RuNi7Si4 [P-3m1] by PET-OMat-S (machine-learned potential) => shear modulus (Hill average) 64.32 GPa, Young's modulus (Hill average) 175.2 GPa, elastic constant C11 340.4 GPa, elastic constant C12 216.4 GPa, elastic constant C13 124.2 GPa, elastic constant C33 314.4 GPa
tetragonal In₃P₂As [I4̄m2] by GGA-PBE => shear modulus (Hill average) 28.86 GPa, Young's modulus (Hill average) 73.73 GPa, elastic constant C11 99.79 GPa, elastic constant C12 23.69 GPa, elastic constant C13 42.37 GPa, elastic constant C33 80.22 GPa